Calculated properties

formula, space group, functional, result
D022 NbPd3, I4/mmm, r²SCAN, imaginary part of the dielectric constant due to interband transitions at 3 eV 39; imaginary part of the dielectric constant due to interband transitions at 5 eV 7.5
Ti2CuSi2, C2/m, r²SCAN, average partial charge on titanium by Bader partitioning 1.31 e; average partial charge on copper by Bader partitioning -0.76 e; average partial charge on silicon by Bader partitioning -0.93 e